compound, symmetry, method, volume per atom [Å^3/atom]
MgIn2Se4, P21/m, r²SCAN, 28
Cs2Rb2MoO5, C2, r²SCAN, 22